First-principles data

Crystal, Symmetry, System, Functional, Remark, Result
monoclinic HfO2, P21/c, "W on Hf's site next to interstitial O, in its lowest form at each charge", DD-r2SCAN, the supercell may bias an open shell's anisotropy; not checked against measurements, "lowest eigenvalue of the elastic dipole tensor in charge state -1, with the Fermi level at the VBM (positive for lattice expansion) -9.9 eV; intermediate principal double-force moment of the defect (elastic dipole, positive = expansive), charge -1, Fermi level at the top of the valence band -4.7 eV; P_1 in the -1 charge state for E_F = E_v (elastic dipole principal values ordered P_1 ≥ P_2 ≥ P_3, positive for dilatation of the crystal) 3.0 eV"
theta-Al2O3, C2/m, "interstitial As, in the lowest form on its migration path", r2SCAN, a rival form or path lies close; not checked against measurements, "lowest eigenvalue of the elastic dipole tensor in charge state -1, with the Fermi level at the VBM (positive for lattice expansion) 30.5 eV; intermediate principal double-force moment of the defect (elastic dipole, positive = expansive), charge -1, Fermi level at the top of the valence band 32.6 eV; P_1 in the -1 charge state for E_F = E_v (elastic dipole principal values ordered P_1 ≥ P_2 ≥ P_3, positive for dilatation of the crystal) 44.6 eV"
monoclinic gallia, -, "Mg_Ga-F_O pair, ground-state configuration in each charge state", HSEsol, not checked against measurements, "P_min (q = 0), lowest principal value of the elastic dipole tensor P_ij (P > 0 for expansion) 3.1 eV; middle principal value of the elastic dipole tensor P_ij at q = 0 (positive = expands the crystal) 3.8 eV; maximum eigenvalue of the elastic dipole tensor P_ij for q = 0 (positive = expansive) 5.4 eV"
4H-carborundum, P63mc, "B_Si, ground-state configuration in each charge state", HSE06, not checked against measurements, "P_min (q = 0), lowest principal value of the elastic dipole tensor P_ij (P > 0 for expansion) -8.3 eV; middle principal value of the elastic dipole tensor P_ij at q = 0 (positive = expands the crystal) -7.4 eV; maximum eigenvalue of the elastic dipole tensor P_ij for q = 0 (positive = expansive) -2.8 eV"
InGaZnO4, P2/m, "Li on Zn's site next to Sn on In's site, with its cations ordered, in its lowest form at each charge", HSEsol, not checked against measurements, "P_min (q = 0), lowest principal value of the elastic dipole tensor P_ij (P > 0 for expansion) -5.4 eV; middle principal value of the elastic dipole tensor P_ij at q = 0 (positive = expands the crystal) -4.8 eV; maximum eigenvalue of the elastic dipole tensor P_ij for q = 0 (positive = expansive) -4.1 eV"
HfZrO4, Pc, "N on O's site next to a vacancy of O, an ordered alloy, in its lowest form at each charge", DD-r2SCAN, not checked against measurements, "lowest eigenvalue of the elastic dipole tensor in charge state -1, with the Fermi level at the VBM (positive for lattice expansion) -1.3 eV; intermediate principal double-force moment of the defect (elastic dipole, positive = expansive), charge -1, Fermi level at the top of the valence band 0.4 eV; P_1 in the -1 charge state for E_F = E_v (elastic dipole principal values ordered P_1 ≥ P_2 ≥ P_3, positive for dilatation of the crystal) 4.9 eV"
w-aluminium nitride, -, "Os_Al, ground-state configuration in each charge state", r2SCAN, not checked against measurements, "lowest eigenvalue of the elastic dipole tensor in charge state -1, with the Fermi level at the VBM (positive for lattice expansion) -5.0 eV; intermediate principal double-force moment of the defect (elastic dipole, positive = expansive), charge -1, Fermi level at the top of the valence band 16.2 eV; P_1 in the -1 charge state for E_F = E_v (elastic dipole principal values ordered P_1 ≥ P_2 ≥ P_3, positive for dilatation of the crystal) 16.2 eV"
beta-trisilicon tetranitride, -, "P_i, at the energy minimum of the migration path", HSE06, a rival form or path lies close; not checked against measurements, "lowest eigenvalue of the elastic dipole tensor in charge state +1, with the Fermi level at the VBM (positive for lattice expansion) 2.7 eV; intermediate principal double-force moment of the defect (elastic dipole, positive = expansive), charge +1, Fermi level at the top of the valence band 4.2 eV; P_1 in the +1 charge state for E_F = E_v (elastic dipole principal values ordered P_1 ≥ P_2 ≥ P_3, positive for dilatation of the crystal) 14.6 eV"
monoclinic ZrO2, P21/c, "interstitial Ag, in the lowest form on its migration path", PBEsol, a rival form or path lies close; not checked against measurements, "lowest eigenvalue of the elastic dipole tensor in charge state +1, with the Fermi level at the VBM (positive for lattice expansion) 6.7 eV; intermediate principal double-force moment of the defect (elastic dipole, positive = expansive), charge +1, Fermi level at the top of the valence band 12.9 eV; P_1 in the +1 charge state for E_F = E_v (elastic dipole principal values ordered P_1 ≥ P_2 ≥ P_3, positive for dilatation of the crystal) 16.9 eV"
cubic carbon, Fd-3m, "Ga_i, at the energy minimum of the migration path", HSE06, a rival form or path lies close; the same calculation in r2SCAN missed its lab check, "lowest eigenvalue of the elastic dipole tensor in charge state +1, with the Fermi level at the VBM (positive for lattice expansion) 38.8 eV; intermediate principal double-force moment of the defect (elastic dipole, positive = expansive), charge +1, Fermi level at the top of the valence band 53.8 eV; P_1 in the +1 charge state for E_F = E_v (elastic dipole principal values ordered P_1 ≥ P_2 ≥ P_3, positive for dilatation of the crystal) 82.9 eV"
diamond cubic Si, Fd-3m, "Sb on Si's site next to interstitial F, in its lowest form at each charge", r2SCAN, -, "P_min (q = 0), lowest principal value of the elastic dipole tensor P_ij (P > 0 for expansion) 11.5 eV; middle principal value of the elastic dipole tensor P_ij at q = 0 (positive = expands the crystal) 11.8 eV; maximum eigenvalue of the elastic dipole tensor P_ij for q = 0 (positive = expansive) 11.8 eV"
bixbyite In2O3, Ia-3, "N on O's site next to a vacancy of In, in its lowest form at each charge", r2SCAN, the supercell may bias an open shell's anisotropy; not checked against measurements, "P_min (q = 0), lowest principal value of the elastic dipole tensor P_ij (P > 0 for expansion) -3.0 eV; middle principal value of the elastic dipole tensor P_ij at q = 0 (positive = expands the crystal) 4.7 eV; maximum eigenvalue of the elastic dipole tensor P_ij for q = 0 (positive = expansive) 5.5 eV"
wurtzite gallium mononitride, -, "K_Ga, ground-state configuration in each charge state", r2SCAN, not checked against measurements, "lowest eigenvalue of the elastic dipole tensor in charge state -2, with the Fermi level at the VBM (positive for lattice expansion) 18.4 eV; intermediate principal double-force moment of the defect (elastic dipole, positive = expansive), charge -2, Fermi level at the top of the valence band 18.4 eV; P_1 in the -2 charge state for E_F = E_v (elastic dipole principal values ordered P_1 ≥ P_2 ≥ P_3, positive for dilatation of the crystal) 20.4 eV"